Calculated properties

Compound	System	Method	Remark	Binding energy E_b of the hafnium 4f7/2 level with respect to the vacuum level of the surface without adsorbates (calibrated to one measured line) [eV]
fluorinated monoclinic HfO2(-111) surface (18.3 F/nm²)	surface Hf atom (bonded to 4 F and 4 O; 2.2 Å below the adsorbate-free surface's top heavy atom) beside intact adsorbed AsH3, adsorbed at a surface density of 0.76 × 10¹⁴ per cm²	r2SCAN ΔSCF on r2SCAN+rVV10 geometries	its lab check passed, but had no case like this; the surface is metastable, as it has a lower form; its calibration, in a metal, may not carry over; a bond of the surface opens; less sure for a transition metal in a compound	24.79